DFT results

Formula & Space group & System & Theory & Magnetic moment [μB/atom] \\
\hline
L12 Pd3Fe & Pm-3m & (111) surface, 6.7 Å film & LDA (VWN) & 1.03 \\